Computed values

[HSE06 ΔSCF on r2SCAN+rVV10 geometries] H/Si(100)-(2×1) (1 ML, one H per dimer atom), C atom (in C12H30HfN3; bonded to 2 H, N and C; one of 6 alike) of the adsorbed product of the step Si-H* + Hf(NEt2)4 → Si-Hf(NEt2)3* + HNEt2, θ = 0.85 nm⁻² (remark: its lab check passed, but had no case like this; the product may have lower forms): C 1s BE (vs. E_vac of the adsorbate-free surface, one-point calibration to experiment) = 290.78 eV
[PBEsol ΔSCF on r2SCAN+rVV10 geometries] dried amorphous SiO2, with strained, exposed Si and 1.4 free OH per nm², C atom (bonded to 3 H and C) of intact adsorbed BuPO3H2, coverage 0.69 per nm² (remark: its lab check passed, but had no case like this; one small patch, and a learned potential made the glass; the surface is metastable, as it has a lower form; at best metastable, as a reacted form is lower): C 1s BE (vs. E_vac of the adsorbate-free surface, one-point calibration to experiment) = 290.81 eV
[PBEsol ΔSCF on r2SCAN+rVV10 geometries] bare (110)-oriented molybdenum surface, C atom (bonded to 3 F and C) of intact adsorbed CF3COOH, θ = 0.89 nm⁻² (remark: its lab check passed, but had no case like this): C 1s core-electron binding energy (CEBE) from E_F on a scale anchored to one measured line = 291.42 eV
[r2SCAN ΔSCF on r2SCAN+rVV10 geometries] Al2O3 (amorphous, 7.2 surface OH per nm²), C atom (in C12H31N4W; bonded to 3 H and N; 0.6 Å above the adsorbate-free surface's top heavy atom; one of 3 alike) of reacted W(NtBu)2(NMe2)2 (turned into C12H31N4W (with H from the slab, on O)), θ = 0.45 nm⁻² (remark: its lab check passed, but had no case like this; one small patch, and a learned potential made the glass; the surface is metastable, as it has a lower form; other products may be lower): C 1s BE (vs. E_vac of the adsorbate-free surface, one-point calibration to experiment) = 290.61 eV
[HSE06 ΔSCF on r2SCAN+rVV10 geometries] hydroxylated monoclinic HfO2(-111), with 2.3 terminal OH and 2.3 bridging OH per nm², C atom (in C9H24HfN3O3; bonded to 2 H, N and C; one of 2 alike) of the adsorbed product of the step O-Hf(NEtMe)3* + O3 → O-Hf(NEtMe)2(NMeCHMe-OOOH)* (earlier: Hf(NEtMe)4 binds at O-H and loses NEtMe as HNEtMe), coverage 0.76 per nm² (remark: its lab check passed, but had no case like this; the product may have lower forms): C 1s BE (vs. E_vac of the adsorbate-free surface, one-point calibration to experiment) = 290.79 eV
[r2SCAN ΔSCF on r2SCAN+rVV10 geometries] (2×2)-O/Ru(0001) (0.25 ML, hcp hollow), C atom (bonded to 3 C and Ru; one of 2 alike) of intact adsorbed tricarbonyl(2,3-dimethylbutadiene)ruthenium, θ = 0.99 nm⁻² (remark: its lab check passed, but had no case like this; at best metastable, as a reacted form is lower): C 1s core-electron binding energy (CEBE) from E_F on a scale anchored to one measured line = 284.82 eV
[PBEsol ΔSCF on r2SCAN+rVV10 geometries] Ir(111), with a quarter layer of O in fcc hollows (2×2), C atom (in C4H10AlO; bonded to 3 H and C; C-C 1.52 Å) of reacted AlMe2(OiPr) (split into C4H10AlO (on Ir and O) and CH3 (on O)), coverage 0.98 per nm² (remark: its lab check passed, but had no case like this; other products may be lower): C 1s core-electron binding energy (CEBE) from E_F on a scale anchored to one measured line = 284.18 eV